Computed values

| compound | system | functional | remark | ΔE_b (positive if bound) with respect to H_i 7.0 Å deep in the 4H-SiC, E_F = E_CBM(4H-SiC) [eV] |
|---|---|---|---|---|
| C on Si's site with added H near the interface of SiO2 on the polar faces of 4H-SiC | 6.4 Å into the 4H-SiC from interface 2, the C face, (000-1), of 4H-SiC against SiO2 | HSE | one site in one model; not checked against measurements | 0.84 |